DFT results

| Crystal | System | Method | Remark | Result |
|---|---|---|---|---|
| In2O3 in the amorphous phase | In atom (bonded to 6 O at 2.12 to 2.44 Å), defect-free quenched configuration #3 | r²SCAN | such values missed their lab check, which had only other elements; a learned potential made the glass | C_Q(¹¹⁵In) 199 MHz; quadrupole asymmetry parameter η 0.26 |
| O interstitial near the amorphous Al2O3/amorphous InGa3Zn2O8 interface | 0.9 Å into the amorphous InGa3Zn2O8 from interface 2, bonded to 1 Al + 1 In + 1 O at charge +2, bonded to 1 Ga + 1 In + 1 Zn at charge -2, Fermi level at the VBM of amorphous InGa3Zn2O8, against O2 molecules | HSE | one site in one model; not checked against measurements | defect formation energy E_f for q = +1 0.46 eV; defect formation energy E_f for q = 0 1.08 eV |